Computed values

tetragonal In₄Sb₃Se [I-42m], antimony-site germanium (site 2 of 2), 1-in-12 replacement / HSE06 / density of states N(E) averaged over approximately EF ± 0.4 eV: 0.232 states/eV per atom
tetragonal Ga₈PtY₂ [P4/mmm], neutral carbon interstitial, periodic cell with 44 atoms / PBEsol / density of states N(E) averaged over approximately EF ± 0.4 eV: 0.334 states/eV per atom
Ba2Pt3PdGe4 [P-4m2], neutral Ge vacancy (site 3 of 3), 30-atom cell / HSE06 / density of states N(E) averaged over approximately EF ± 0.4 eV: 0.365 states/eV per atom
Ta4Mn5NbNi2 [C2/m] / r²SCAN / density of states N(E) averaged over approximately EF ± 0.4 eV: 0.968 states/eV per atom / mixing energy relative to Ta₂Nb₃Ni and Ta₂Mn₃Ni in the R-3m structure: 30.12 meV per atom
monoclinic ZrY₂CaP₄ [P2/m], zirconium-site titanium, 1-in-4 replacement / MS-B86bl / density of states N(E) averaged over approximately EF ± 0.4 eV: 0.154 states/eV per atom
tetragonal Pt₃CaSi [I4mm], neutral oxygen interstitial, periodic cell with 25 atoms / HSE06 / density of states N(E) averaged over approximately EF ± 0.4 eV: 0.196 states/eV per atom
rhombohedral MoTiZr₂C₄ [R3m], carbon-site phosphorus (next to 3 Mo and 3 Zr), 1-in-16 replacement / r2SCAN+SOC (remark: doubtful: the cell, or its vacuum, may be too small for this result) / density of states N(E) averaged over approximately EF ± 0.4 eV: 0.192 states/eV per atom
Y2TiPt3Al4 [P-4m2] / r2SCAN+D3(BJ)-ATM / density of states N(E) averaged over approximately EF ± 0.4 eV: 0.637 states/eV per atom
orthorhombic lead(IV) oxide (PbO₂) [Pnma], oxygen-site bromine (4-fold site), 1-in-16 replacement / HISS+SOC / density of states N(E) averaged over approximately EF ± 0.4 eV: 0.062 states/eV per atom
tetragonal BiSn₄La₃ [I4/mcm], bismuth-site antimony, 1-in-4 replacement / PBEsol / density of states N(E) averaged over approximately EF ± 0.4 eV: 0.587 states/eV per atom
tetragonal InCo₂Sc [P4/mmm], neutral antisite indium on the scandium sublattice, periodic cell with 32 atoms / PBEsol / density of states N(E) averaged over approximately EF ± 0.4 eV: 0.557 states/eV per atom
trigonal vanadium diboride (VB₂) [P-3m1], boron-site tellurium, 1-in-36 replacement / r2SCAN+SOC / density of states N(E) averaged over approximately EF ± 0.4 eV: 0.451 states/eV per atom
orthorhombic NiFeB [Pmma] / r2SCAN+rVV10 / density of states N(E) averaged over approximately EF ± 0.4 eV: 0.633 states/eV per atom / spin polarisation near the Fermi level: -59.19 % / maximum spin magnetic moment on a single atom: 2.683 μB
Mo2CuAl9 [P312] / PBEsol / density of states N(E) averaged over approximately EF ± 0.4 eV: 0.487 states/eV per atom
LaRu2GeP [I4mm] / HSEsol / density of states N(E) averaged over approximately EF ± 0.4 eV: 0.323 states/eV per atom
SrPtGa [P-6m2], Hg substituting for Ga, 1 in 8 / HSE06 / density of states N(E) averaged over approximately EF ± 0.4 eV: 0.448 states/eV per atom